We ran HSE06 on Li on Ga's site next to Si on Ga's site in wurtzite GaN [P63mc] (charge +1, spin 1, about C1 symmetry, nucleus: Ga with 4 N at 1.93 to 1.98 Å, 1.94 Å from the atom with the most spin) and found that its quadrupole coupling eQVzz/h of ⁶⁹Ga is -11.3 MHz, its field-gradient asymmetry η is 0.75, its net spin on the atom (in its Voronoi cell) is -0.005 electrons, its net s spin on the atom (in its PAW sphere) is -0.006 electrons, its net p spin on the atom (in its PAW sphere) is -0.009 electrons and its net d spin on the atom (in its PAW sphere) is 0.010 electrons.
We ran r2SCAN on HSE06 geometries on the oxygen-germanium pair (O(i)–Ge(Ga)) in β-Ga2O3 [C2/m] (charge 0, spin 1/2, on the Ga site with 4 O at a mean 1.84 Å, about C1 symmetry, nucleus: Ga with 5 O at 1.86 to 1.99 Å, 1.99 Å from the atom with the most spin) (remark: this charge is never the stable one) and found that its quadrupole coupling eQVzz/h of ⁶⁹Ga is 30.1 MHz and its net spin on the atom (in its Voronoi cell) is -0.002 electrons.